Computed values

Compound & Space group & Case & Functional & Valence band maximum below the vacuum level [eV] \\
\hline
AlGaBaSe$_{4}$(110) slab & #125 & top layer a half-occupied layer of Ba, then Se, from the bulk band edges & HSE06 & 4.55 \\
ZnMg$_{3}$O$_{4}$(310) slab & #221 & top layer a half-occupied layer of Mg$_{2}$O$_{2}$, then MgZnO$_{2}$, from the bulk band edges & HSE06 & 5.32 \\